DFT results

At the DFT (r2SCAN) level, substitutional mercury on the silver site in silver chromium thiophosphate (P2/c) (sublattice concentration 1/4) (remark: not the ground state) shows a total spin moment ms of the cell of 11 Bohr magnetons and a largest single-site spin moment (m_max) of 2.745 Bohr magnetons.

According to DD-PBE0, neutral interstitial oxygen in TlCdAsBr6 (P312) (cell size N_atoms = 27) has a calculated largest gap near EF of 3.037 eV and a calculated energy gap between occupied and unoccupied states of 3.037 eV.

At the hybrid DFT (HSE06) level, a neutral Ba vacancy in BaIrP (P213) (48-atom cell, from the pure elements) (remark: doubtful: it includes the strain energy of another functional's geometry) shows a formation energy of 3.72 eV.

At the EV93 level, TlCdF2Br (P4mm) shows a direction-averaged hole mass mh (harmonic mean) of 1.593 m_e.

At the optB88-vdW level, a 2D sheet of Pt3TiTeSe7 (Cm) (2L) (remark: doubtful: the gap is so narrow that the bands may be crossed or inverted) shows a calculated lowest direct band-gap energy E_dir of 0.441 eV.

According to DFT (r2SCAN), Mg substituting for Ag in BaLa3Ag4 (P4/mmm) (1 in 16) has a density of electronic states g(E) within roughly 0.4 eV on either side of the Fermi level of 0.892 states/eV per atom.

At the MS1 level, the (110) surface of Hf2TaRu (P4/mmm) (11.3 Å thick film) (remark: doubtful: it includes the strain energy of another functional's geometry) shows a surface energy γ of 2.14 J/m².

At the DFT (r2SCAN) level, P substituting for N (next to 3 Nb and 3 V) in Nb3V2N5 (P-6m2) (1 in 20) shows a density of electronic states g(E) within roughly 0.4 eV on either side of the Fermi level of 0.186 states/eV per atom.